Calculated properties

According to r²SCAN, K2Li12Te7 in P-3 has a mean Bader charge (K) of 0.79 e, a mean Bader charge (Li) of 0.88 e and a mean Bader charge (Te) of -1.74 e.